Simulation summary

ZrTaC2 (P-3m1), hafnium at the zirconium position (HfZr) (site 2 of 2), 1 in 9
functional: DFT-PBEsol
DOS within ~0.4 eV of EF: 0.251 states/eV per atom

delafossite PdCoO2 (R-3m)
functional: DFT-PBEsol
DOS within ~0.4 eV of EF: 0.255 states/eV per atom

Y3InP2N2 (P4/mmm)
functional: DFT (LDA)
DOS within ~0.4 eV of EF: 0.194 states/eV per atom

Mn2IrCoGe2 (P-6m2), copper at the iridium position (CuIr), 1 in 6
functional: DFT-PBEsol
DOS within ~0.4 eV of EF: 0.718 states/eV per atom
spin polarization near the Fermi level: -11.26 %
cell spin magnetic moment: 36.56 Bohr magnetons
highest spin moment of any atom: 2.732 Bohr magnetons

W3MoGeSi7 (Pm)
functional: LAK
DOS within ~0.4 eV of EF: 0.097 states/eV per atom

TiBiFeRuO6 (R3)
functional: revPBE
DOS within ~0.4 eV of EF: 0.540 states/eV per atom
spin polarization near the Fermi level: -54.02 %
highest spin moment of any atom: 3.432 Bohr magnetons

NbW (Pm)
functional: revPBE
DOS within ~0.4 eV of EF: 0.678 states/eV per atom

Ga2AlN2As (P3m1)
functional: DFT-PBEsol
DOS within ~0.4 eV of EF: 0.180 states/eV per atom